Computed values

La2RuPt3Si4 [P-4m2, no. 115] / r2SCAN meta-GGA / calculated bandgap energy: 0.00 eV
La4InAl3 [R-3m] / r2SCAN meta-GGA / calculated bandgap energy: 0.00 eV
SrCa2MnCl8 [P2/m, no. 10] / HSE06 hybrid DFT / calculated bandgap energy: 5.66 eV
C5H9N2O8Tb [C222_1, no. 20] / r2SCAN+rVV10 (remark: 4f levels left out) / calculated bandgap energy: 5.09 eV
Pd3Zn2Si [Cmmm, no. 65] / HSE06 hybrid DFT / calculated bandgap energy: 0.00 eV
C18H16MnN5O4 [P-1, no. 2] / HSE06 hybrid DFT / calculated bandgap energy: 3.05 eV
Sr4OBr6 [P6_3mc, no. 186] / HSE06 hybrid DFT / calculated bandgap energy: 5.73 eV
CrS2 [Fd-3m, no. 227] / HSE06 hybrid DFT / calculated bandgap energy: 0.00 eV
Rb2Mg5As4 [Cmcm] / HSE06 hybrid DFT / calculated bandgap energy: 2.11 eV
Sr2PtGa3 [Pmm2, no. 25] / r2SCAN meta-GGA / calculated bandgap energy: 0.00 eV
SrAgSi [I-4m2, no. 119] / r2SCAN meta-GGA / calculated bandgap energy: 0.00 eV
C12H11CuIN3S2 [P-1, no. 2] / HSE06 hybrid DFT / calculated bandgap energy: 2.77 eV